(10-10) surface of AlN with one NH<sub>2</sub> group bound to each outermost aluminum atom and one hydrogen atom to each outermost nitrogen atom, Al atom (in C2H8AlN2; bonded to N and C, and to 2 N of the surface) of the adsorbed product of the step N-AlEt2* + N2H4 → N-AlEt(NHNH2)* + C2H6 (earlier: AlEt3 monomer binds at N-H and loses Et as C2H6), areal coverage of 1.08 per square nanometer; r2SCAN ΔSCF on r2SCAN+rVV10 geometries (remark: its lab check passed, but had no case like this; the product may have lower forms); core-level Al 2p3/2 binding-energy shift (relative to the substrate's own line): -0.23 eV; initial-state part of the Al 2p3/2 shift (relative to the substrate's own line): -0.55 eV; final-state (screening) part of the Al 2p3/2 shift (relative to the substrate's own line): 0.32 eV
hydroxylated monoclinic HfO<sub>2</sub>(-111) slab carrying 2.3 terminal OH groups, 2.3 bridging OH groups and 2.3 H<sub>2</sub>O molecules per square nanometer of surface, Al atom (in C4H10AlO; bonded to O and C, and to 2 O of the surface) of the adsorbed product of the step O-H* + AlMe2(OiPr) → O-AlMe(OiPr)* + CH4, areal coverage of 0.76 per square nanometer; HSE06 ΔSCF on r2SCAN+rVV10 geometries (remark: not checked against measurements; the product may have lower forms); core-level Al 2p3/2 binding-energy shift (relative to Al bonded to O and 2 C in gaseous AlMe2(OiPr)): -0.62 eV
Al<sub>2</sub>O<sub>3</sub>(0001) (α phase, clean surface), surface Al atom (bonded to 3 O, and to N of the adsorbate; 0.3 Å above the adsorbate-free surface's top heavy atom) beside intact adsorbed SiH2(NMe2)2, areal coverage of 0.73 per square nanometer; HSE06 ΔSCF on r2SCAN+rVV10 geometries (remark: its lab check passed, but had no case like this; partly dissociated, with a bond stretched by over 18%; a bond of the surface opens); core-level Al 2p3/2 binding-energy shift (relative to the substrate's own line): -0.82 eV